First-principles data

| Compound | Space group | Functional | Result | experiment |
|---|---|---|---|---|
| cubic ZrOS | P213, no. 198 | r²SCAN+rVV10 | calculated density 4.98 g/cm^3; decomposition energy (negative if stable) -46 meV per atom; cohesion energy 6.81 eV/atom | density 4.87 g/cm³ (cubic) |
| orthorhombic MgCoNi (211) | Imma, no. 74 | r2SCAN meta-GGA | E_surf 1.8 J/m² | - |
| monoclinic Sr2Si5N8 | Cc, no. 9 | the Bethe-Salpeter equation (on r²SCAN's bands) | lowest singlet exciton binding energy from the Bethe–Salpeter equation 0.458 eV; singlet–triplet exchange splitting of the lowest exciton 74.5 meV; splitting between the lowest singlet and the first non-dark singlet 0.000 meV | - |
| CaCu5-type GdFe5 | - | r2SCAN meta-GGA | B_0 118 GPa | - |
| orthorhombic MnFe4 (015) | Fmmm, no. 69 | r2SCAN meta-GGA | E_surf 2.1 J/m² | - |
| langasite-type Ba3Ga3NbSi2O14 | - | HSE06 hybrid DFT | formation energy -2.7 eV/atom | - |
| trigonal CaAs2O6 | P-31m, no. 162 | full matrix elements in PBEsol, on HSE06's bands | electron mobility calculated with full electron–phonon matrix elements 86 cm² V⁻¹ s⁻¹ | - |
| SrMgGa4 | P6/mmm | r2SCAN meta-GGA | total magnetic moment per atom 0.0 Bohr magnetons per atom | - |